First-principles data

crystal & space group & functional & partial charge on hydrogen from Bader analysis [e] \\
\hline
rhombohedral H6 Li1 Ta2 & R-3m & r2SCAN meta-GGA & -0.65 \\